Simulation summary

1. As2Se3 (Pnma): rev-vdW-DF2 electron band mass 0.28 m_e; vs experiment: As2Se3 (phase not stated): electron mass = 0.36 m_e
2. GaAlZnSe2Te2 (C2, no. 5): DFT (LDA) electron band mass 0.15 m_e